{"compound": "C4H15NO12Si5", "space_group": "P21", "method": "r²SCAN+rVV10", "EFG tensor eigenvalue Vzz for N [×10²¹ V/m²]": -0.43, "asymmetry parameter η of the N EFG tensor": 0.55, "magnitude of e²qQ/h at the N site [MHz]": 0.212, "highest NQR transition frequency for N [MHz]": 0.188}
{"compound": "CuCm2O4", "space_group": "I4/mmm", "method": "r²SCAN+U", "EFG tensor eigenvalue Vzz for Cu [×10²¹ V/m²]": -4.04, "asymmetry parameter η of the Cu EFG tensor": 0.01, "magnitude of e²qQ/h at the Cu site [MHz]": 21.5, "highest NQR transition frequency for Cu [MHz]": 10.7}
{"compound": "rhombohedral cesium thallium lanthanum chloride (CsTl₂LaCl₆)", "space_group": "No. 146", "method": "r²SCAN+rVV10", "EFG tensor eigenvalue Vzz for Cs [×10²¹ V/m²]": 7.46, "asymmetry parameter η of the Cs EFG tensor": 0.00, "magnitude of e²qQ/h at the Cs site [MHz]": 0.618, "highest NQR transition frequency for Cs [MHz]": 0.133, "EFG tensor eigenvalue Vzz for La [×10²¹ V/m²]": 1.34, "asymmetry parameter η of the La EFG tensor": 0.00}
{"compound": "monoclinic C₂O₆PtRb₂", "space_group": "No. 12", "method": "DFT (r2SCAN)", "EFG tensor eigenvalue Vzz for Rb [×10²¹ V/m²]": 1.33, "asymmetry parameter η of the Rb EFG tensor": 0.52, "magnitude of e²qQ/h at the Rb site [MHz]": 4.30, "highest NQR transition frequency for Rb [MHz]": 2.25, "EFG tensor eigenvalue Vzz for C [×10²¹ V/m²]": 2.90, "asymmetry parameter η of the C EFG tensor": 0.45}
{"compound": "VW3Cr2", "space_group": "P4/mmm", "method": "DFT (r2SCAN)", "EFG tensor eigenvalue Vzz for V [×10²¹ V/m²]": 1.24, "asymmetry parameter η of the V EFG tensor": 0.00, "magnitude of e²qQ/h at the V site [MHz]": 1.56, "highest NQR transition frequency for V [MHz]": 0.335, "EFG tensor eigenvalue Vzz for Cr [×10²¹ V/m²]": -0.64, "asymmetry parameter η of the Cr EFG tensor": 0.00}
{"compound": "hexagonal intermetallic Zr₅AuBi₃", "space_group": "No. 193", "method": "DFT (r2SCAN)", "EFG tensor eigenvalue Vzz for Bi [×10²¹ V/m²]": 7.83, "asymmetry parameter η of the Bi EFG tensor": 0.16, "magnitude of e²qQ/h at the Bi site [MHz]": 79.9, "highest NQR transition frequency for Bi [MHz]": 13.3}
{"compound": "AgNb(PO4)2", "space_group": "C2/m", "method": "DFT (r2SCAN)", "EFG tensor eigenvalue Vzz for Ag [×10²¹ V/m²]": -17.7, "asymmetry parameter η of the Ag EFG tensor": 0.02, "EFG tensor eigenvalue Vzz for Nb [×10²¹ V/m²]": 3.19, "asymmetry parameter η of the Nb EFG tensor": 0.64, "magnitude of e²qQ/h at the Nb site [MHz]": 24.6, "highest NQR transition frequency for Nb [MHz]": 3.97}
{"compound": "cubic zirconium nickel germanide (Zr₄Ni₇Ge₆)", "space_group": "No. 229", "method": "DFT (r2SCAN)", "EFG tensor eigenvalue Vzz for Zr [×10²¹ V/m²]": 10.7, "asymmetry parameter η of the Zr EFG tensor": 0.00, "magnitude of e²qQ/h at the Zr site [MHz]": 45.7, "highest NQR transition frequency for Zr [MHz]": 13.7, "EFG tensor eigenvalue Vzz for Ge [×10²¹ V/m²]": 7.58, "asymmetry parameter η of the Ge EFG tensor": 0.00}